An O atom (bonded to 2 Si at 1.60 to 1.62 Å with an angle of 149°; 4.3 Å from the defect's centre; 4.2 Å into the amorphous SiO2 from the other interface) at interstitial H (charge -1; 5.3 Å into the amorphous SiO2 from the interface) in a stack of SiO2/Si(001) under 1.5% biaxial tension was studied in PBEsol ΔSCF on HSE06 geometries (remark: atoms' shifts narrowly missed their lab check; one small model of the interface), where its O 1s chemical shift from the average binding energy in the bulk-like region of the amorphous SiO2 in the absence of the defect equals -0.76 eV, its O 1s initial-state shift with respect to the average binding energy in the interior of the amorphous SiO2 without the defect equals -0.61 eV and its final-state term in ΔEB(O 1s), taking the interior mean of the defect-free amorphous SiO2 as zero equals -0.15 eV.

Within PBEsol ΔSCF on r²SCAN+rVV10 geometries, an O atom (in C5MoO5; bonded to C; one of 5 alike) of reacted Mo(CO)6 (split into C5MoO5 (on Cu) and CO (on Cu)) on Cu(100) (clean surface) (surface concentration Γ = 0.99 nm⁻²) (remark: not checked against measurements; other products may be lower) is found to have a core-level shift (CLS) of O 1s, after addition of the surface's pre-adsorption work function, with respect to O bound to C in the free hexacarbonylmolybdenum(0) molecule of -2.97 eV.

An O atom (bonded to 1 H at 0.97 Å and 2 Si at 1.79 to 1.80 Å; bonded to the added H; 0.5 Å into the amorphous SiO2 from the interface) at N on C's site with added H (charge +2; 0.5 Å into the 4H-SiC from the interface) in a stack of SiO2 layer on the 4H-SiC(11-20) surface was studied in r²SCAN ΔSCF on HSE06 geometries (remark: atoms' shifts narrowly missed their lab check; one small model of the interface), where its change in the same atom's O 1s binding energy on introducing the defect equals 4.37 eV.

An O atom (bonded to 2 Si at 1.62 Å with an angle of 148°; 2.4 Å from the defect's centre; 5.5 Å into the amorphous SiO2 from the other interface) at an O vacancy (charge 0; 4.5 Å into the amorphous SiO2 from the interface) in a stack of SiO2 on Si0.75Ge0.25(001) pseudomorphic to Si was studied in r²SCAN ΔSCF on HSE06 geometries (remark: atoms' shifts narrowly missed their lab check; one small model of the interface; the alloy is an ordered stand-in), where its change in the same atom's O 1s binding energy on introducing the defect equals -0.11 eV.